Simulation summary

r²SCAN predicts that Ta2TiCo9 (P-3m1) ((0001) biaxial strain, ε = +1.5%) has a cell length a of 5.141 angstrom, a c-axis lattice parameter of 6.154 angstrom, a ρ_calc of 11.08 g/cm³, an average nearest-neighbour interatomic distance of 2.520 angstrom, a shortest Co–neighbor distance in the first coordination shell of 2.513 angstrom and a distance from cobalt to the furthest atom in its first coordination sphere of 2.589 angstrom. HSE06 gives Ba3S2Se (P-3m1) a conduction-band effective mass of 0.42 m₀. PBEsol+D3(BJ) gives B4 MgSe (+2% (0001) biaxial strain, out-of-plane dimension fixed) a static dielectric constant ε0 of 7.4. LAK predicts that Sr4Ir2Pt2C3N (Fmmm) (remark: doubtful: it includes the strain energy of another functional's geometry) has a formation energy from the elements of -0.51 eV per atom.